According to r2SCAN+U, monoclinic Cu<sub>2</sub>ZnMnIn<sub>2</sub>O<sub>6</sub> (space group No. 6) has a largest site-resolved magnetic moment of 3.99 Bohr magnetons, a spontaneous magnetization of 0.00 T and a lowest energy among non-FM spin configurations, referenced to FM of -56 meV per magnetic atom.
According to DFT (PBEsol), spinel LiV<sub>2</sub>O<sub>4</sub> has a largest site-resolved magnetic moment of 0.97 Bohr magnetons, a spontaneous magnetization of 0.00 T, an abs(P(E<sub>F</sub>)) of 0.00 % and a lowest energy among non-FM spin configurations, referenced to FM of -19 meV per magnetic atom.